optPBE-vdW run on orthorhombic MnFe5CoNi [Immm], neutral Ni vacancy (VNi), 32-atom cell, from the pure elements (remark: doubtful: it includes the strain energy of another functional's geometry) finished: defect formation energy = 1.62 eV
HSE06 run on monoclinic Si4CGe3 [Cm] finished: calculated band gap = 0.00 eV